First-principles data

We ran r2SCAN+rVV10 on the reaction Si3H8(g) + H* → Si2H5* + SiH4(g) (exchange with a surface group; the molecule's Si atom gives one of its own H atoms to the leaving group, and takes the surface's) at a surface Si atom at a step's edge on Si(001)-(2×1):H with non-rebonded SB steps (4.73 nm² surface cell) (remark: not checked against measurements) and found that its adsorption energy before reaction (negative if bound) is -0.36 eV, its reaction energy from separated reactants to separated products is -0.20 eV, its reaction energy from separated reactants to adsorbed products, before desorption is -0.37 eV and its desorption energy of the gaseous product is 0.17 eV. When the etch step (*O)SiF3 + CF4(g) → *OCF3 + SiF4(g) (CF4 breaking the last Si-O back bond; once the site has reacted with 2 HF) on α-cristobalite SiO₂ cut along the (101) plane and hydroxylated to 4.9 Q³ Si–OH groups per nm² (1.63 nm² surface cell) is calculated with r2SCAN+rVV10 (remark: not checked against measurements), the reactant adsorption energy (negative if bound) is -0.25 eV, the reaction energy from separated reactants to separated products is -0.06 eV, the reaction energy from separated reactants to adsorbed products is -0.25 eV and the desorption energy of the gas-phase product is 0.18 eV. We ran r2SCAN+rVV10 on the etch step (*N)3Si(NH2) + H2O(g) → (*N)3Si(OH) + NH3(g) (H2O replacing NH2) on β-Si₃N₄(10-10) slab capped with 4.5 NH₂/nm² and 4.5 NH/nm² (1.32 nm² surface cell) (remark: not checked against measurements) and found that its reactant adsorption energy (negative if bound) is -0.59 eV, its reaction energy from separated reactants to separated products is -0.66 eV, its overall reaction energy at the best site identified (reactants and products both separated) is -0.79 eV, its reaction energy from separated reactants to adsorbed products is -1.08 eV and its desorption energy of the gas-phase product is 0.42 eV. When the reaction Si2H6(g) + H* → Si2H5* + H2(g) (exchange with a surface group; the molecule's Si atom gives one of its own H atoms to the leaving group, and takes the surface's) at a surface Ge atom next to Ge on H-passivated Si(001)-(2×1) (2.36 nm² surface cell) is calculated with HSE06-D3(BJ)//r2SCAN+rVV10 (remark: not checked against measurements), the adsorption energy before reaction (negative if bound) is -0.53 eV, the reaction energy from separated reactants to separated products is -0.62 eV, the reaction energy from separated reactants to adsorbed products, before desorption is -0.69 eV and the desorption energy of the gaseous product is 0.07 eV. We ran HSE06-D3(BJ)//r2SCAN+rVV10 on the reaction Ge2H6(g) → GeH3* + GeH3* (dissociative adsorption; GeH3 goes to the Si atom and GeH3 to the As atom) at the two atoms of one dimer (bare Si and bare As) on otherwise H-terminated Si(001)-(2×1) (2.36 nm² surface cell) (remark: not checked against measurements) and found that its adsorption energy before reaction (negative if bound) is -0.64 eV. When the reaction H(g) + SiH2Cl* → SiH2* + HCl(g) (abstraction by a radical) at a surface C atom at a step's edge on otherwise H-terminated 4H-SiC(0001) with bilayer steps (with an H-terminated C neighbour, 2.62 nm² supercell) is calculated with ωB97M-V//r2SCAN+rVV10 (remark: not checked against measurements), the adsorption energy before reaction (negative if bound) is -0.15 eV.